{"compound": "Li2Ge2Te3", "space_group": "C2/m", "method": "PET-MAD-S 1.6 (machine-learned potential)", "volume [Å³/atom]": 28.9}
{"compound": "PtIrBaO6", "space_group": "P312", "method": "LDA", "magnetic moment [μB/atom]": 0.26}
{"compound": "Ni12CoFe3", "space_group": "P4/mmm", "method": "MEAM (force field)", "lowest optical phonon at the zone centre (negative if imaginary) [cm⁻¹]": 80.01}
{"compound": "Sn5MnV2Si", "space_group": "C2", "system": "(001) biaxial strain, ε = +1.2%", "method": "PBEsol", "remark": "doubtful", "magnetic moment [μB/atom]": 0.14}